{"compound": "6H-CSi", "space_group": "P6₃mc", "system": "P63mc before relaxation", "method": "MEAM (force field)", "energy difference ΔE with respect to the R3m phase [meV per atom]": -382.8}